When tetragonal AgCuZnSiS$_4$(001) (I$\bar{4}$, tetragonal) is calculated with r2SCAN+rVV10, the surface energy γ is 0.62 J/m2.

When orthorhombic InTh$_3$Te$_2$(010) (Cmcm, orthorhombic) is calculated with r²SCAN, the r2SCAN molecular adsorption energy of CH$_4$ is -0.12 eV.